Computed values

RPBE on r2SCAN geometries run on Ag3Sn (Pmmn), slip by [001] on (010), between atomic planes 2.40 Å apart, axes b < c < a (remark: not checked against measurements) finished: unstable stacking fault energy (relaxed only along the normal) = 403 mJ/m²
PBEsol on r2SCAN geometries run on W on Pd's site in amorphous Pd78Cu6Si16, mean over sites (remark: the same calculation in r2SCAN missed its lab check; a learned potential made the glass; some hops differ from the host atom's; sites were chosen for an easy hop of the host's atom) finished: activation energy of the vacancy hop relative to Pd's own (barrier difference less binding) = 0.38 eV
RPBE//rev-vdW-DF2 run on reaction Ir(acac)3(g) + Al(CH3CH(CH2)CH3)3(g) → IrAl(s) + 9/2 CH2CCHCCH(g) + 3/2 CO2(g) + 3 CO(g) + 15 H2(g), acac: acetylacetonate (remark: this method missed its lab check, putting depositions too far uphill) finished: electronic reaction energy = 22.89 eV, reaction free energy with each gas at 1 bar (200 °C) = 3.73 eV, reaction free energy with each gas at 1 bar (300 °C) = 0.54 eV, reaction free energy with each gas at 1 bar (400 °C) = -2.67 eV
ωB97M-V//r2SCAN+rVV10 run on freestanding WS2 monolayer with adsorbed HF, adsorbed as the whole molecule, 0.72 per square nanometre (remark: not checked against measurements) finished: adsorption energy (negative if bound) = -0.13 eV